Calculated properties

Formula & Symmetry & Theory & Result \\
\hline
Ca$_{2}$Ni$_{2}$Rh$_{3}$B$_{4}$ & Fmmm & DFT-r2SCAN & ε$_{2}$ at 3 eV excluding the intraband (Drude) term 9.0; ε$_{2}$ at 5 eV excluding the intraband (Drude) term 7.7 \\
SrCaInN & Cmcm & DFT-r2SCAN & ε$_{2}$ at 3 eV excluding the intraband (Drude) term 9.5; ε$_{2}$ at 5 eV excluding the intraband (Drude) term 4.0 \\
Pd$_{3}$Pt$_{2}$Zn$_{3}$ & Immm & DFT-r2SCAN & ε$_{2}$ at 0.5 eV excluding the intraband (Drude) term 71; ε$_{2}$ at 0.75 eV excluding the intraband (Drude) term 46; ε$_{2}$ at 1 eV excluding the intraband (Drude) term 27; ε$_{2}$ at 1.25 eV excluding the intraband (Drude) term 22; ε$_{2}$ at 1.5 eV excluding the intraband (Drude) term 22; ε$_{2}$ at 2 eV excluding the intraband (Drude) term 22 \\
MoRuRhIr & Pmmm & DFT-r2SCAN & ε$_{2}$ at 0.5 eV excluding the intraband (Drude) term 72; ε$_{2}$ at 0.75 eV excluding the intraband (Drude) term 100; ε$_{2}$ at 1 eV excluding the intraband (Drude) term 77; ε$_{2}$ at 1.25 eV excluding the intraband (Drude) term 75; ε$_{2}$ at 1.5 eV excluding the intraband (Drude) term 65; ε$_{2}$ at 2 eV excluding the intraband (Drude) term 47 \\